Computed values

r²SCAN predicts that defect complex of an oxygen vacancy and an added nitrogen atom near the a-Al2O3/a-InGaZnO4 heterointerface (1.6 Å into the amorphous InGaZnO4 from interface 2) (remark: one site in one model; shallow levels aren't counted; includes a wider rearrangement of the stack; a more oxidized form may be more stable) has an equilibrium trap charge state with E_F at E_v of a-InGaZnO4 of 5 e.

HISS gives near-interfacial V_O defect containing 2 added H atoms, a-SiO2 on a-InGaZnO4 (6.3 Å into the amorphous InGaZnO4 from interface 2) (remark: one site in one model; shallow levels aren't counted; the passivant doesn't stay bonded at the defect; includes a wider rearrangement of the stack; its depth differs with its charge) an equilibrium trap charge state with E_F at E_v of a-InGaZnO4 of 4 e and a stable charge state with the Fermi level at the conduction band minimum of a-InGaZnO4 of 2 e.